[RPBE//rev-vdW-DF2] H-abstraction step Mo((CH3)3CN)2(N(CH3)2)2* → Mo(CH3C(CH2)(CH3)N)((CH3)3CN)(N(CH3)2)2* + H* on Mo(110) with a CO precoverage of 9.1 per nm², 1.75 nm² cell (remark: the barrier may be far too high, as the path may not begin at the reactant's lowest pose; it binds differently on the clean surface): transition-state energy relative to that on the clean surface, both referenced to the gas phase = 2.77 eV